Computed values

Ruddlesden-Popper Sr4Ti3O10 with 4 Pb for Sr in 2 formula units (lowest arrangement found, stress-free, space group P1) was studied in r²SCAN+rVV10 (remark: not checked against measurements; its symmetry isn't settled), where its mean bond distance around Pb equals 2.480 Å, its shortest nearest-neighbour bond length at Pb sites equals 2.381 Å, its Pb effective coordination number equals 5, its max. Pb displacement from ideal site equals 0.17 Å, its mean bond distance around Sr equals 2.754 Å and its shortest nearest-neighbour bond length at Sr sites equals 2.658 Å.
Sr-site-substituted SrTiO$_{3}$ in the perovskite structure (6 Pb per 8 f.u.) (one SQS realization, zero-stress geometry, s.g. P4mm) was studied in r²SCAN+rVV10 (remark: not checked against measurements), where its mean bond distance around Pb equals 2.664 Å, its shortest nearest-neighbour bond length at Pb sites equals 2.507 Å, its Pb effective coordination number equals 8.7, its max. Pb displacement from ideal site equals 0.44 Å, its mean bond distance around Sr equals 2.727 Å and its shortest nearest-neighbour bond length at Sr sites equals 2.644 Å.